Calculated properties

With vdW-DF-cx, we obtain for Zr(Te) in TeO₃ (R3̄c) (1 in 8) a net spin magnetisation per cell of 1.999 Bohr magnetons and a largest single-site spin moment (m_max) of 0.118 Bohr magnetons.
Calculations on Sb(Te) in CsAcTe₂ (R3̄m) (7.14% Sb) with HSE yield a net spin magnetisation per cell of 1 Bohr magnetons and a largest single-site spin moment (m_max) of 0.559 Bohr magnetons.
Calculations on P(S) (next to 2 Ag and 2 Ga) in AgGa₂S₃I (Cm) (1 in 15) with DFT-LDA yield a net spin magnetisation per cell of 1 Bohr magnetons and a largest single-site spin moment (m_max) of 0.475 Bohr magnetons.
Calculations on a neutral Al vacancy (next to 4 P) in GaAl5P3Sb3 (Pmm2) (24-atom cell) with DFT-LDA (remark: doubtful) yield a net spin magnetisation per cell of 0.356 Bohr magnetons and a largest single-site spin moment (m_max) of 0.084 Bohr magnetons.
With r²SCAN, we obtain for Y(Cd) in Cu₂CdSiS₄ (Pmn2₁) (1 in 4) a net spin magnetisation per cell of 0.926 Bohr magnetons and a largest single-site spin moment (m_max) of 0.257 Bohr magnetons.
Calculations on Sb(Te) (next to 3 Ca and 3 Sr) in SrCa₂Te₃ (P3̄m1) (1 in 12) with r2SCAN+D3(BJ) (remark: doubtful: the moment doesn't fit the electron count, so bands are partly filled on this k-mesh) yield a net spin magnetisation per cell of 0.883 Bohr magnetons and a largest single-site spin moment (m_max) of 0.415 Bohr magnetons.
With TM, we obtain for neutral V(N) in K₂TiWN₄ (I4̄) (40-atom cell) a net spin magnetisation per cell of 1 Bohr magnetons and a largest single-site spin moment (m_max) of 0.190 Bohr magnetons.
Calculations on P(In) in InVO₄-V (1 in 4) with r²SCAN yield a net spin magnetisation per cell of 2 Bohr magnetons.
With r²SCAN, we obtain for neutral Ti(Pt) in Ti₄Pt₄GeSi₃ (I4̄2m) (24-atom cell) a net spin magnetisation per cell of 4 Bohr magnetons and a largest single-site spin moment (m_max) of 1.229 Bohr magnetons.
With r2SCAN+rVV10, we obtain for Ti(Sc) (site 2 of 2) in Ba₃Sc₄O₉ (R3̄m) (1 in 12) a net spin magnetisation per cell of 1 Bohr magnetons and a largest single-site spin moment (m_max) of 0.612 Bohr magnetons.
With PBEsol+SOC, we obtain for Co substituting for Fe (site 3 of 3) in W2Fe3Al2 (R3m) (1 in 12) (remark: doubtful: the moment doesn't fit the electron count, so bands are partly filled on this k-mesh) a net spin magnetisation per cell of 0.753 Bohr magnetons, a largest single-site spin moment (m_max) of 0.521 Bohr magnetons and a magnitude of the largest atomic orbital magnetic moment of 0.044 Bohr magnetons.
Calculations on neutral V(P) in ordered AlP₀.₂Sb₀.₈ (I4̄) (40-atom cell) with TASK yield a net spin magnetisation per cell of 0.986 Bohr magnetons and a largest single-site spin moment (m_max) of 0.059 Bohr magnetons.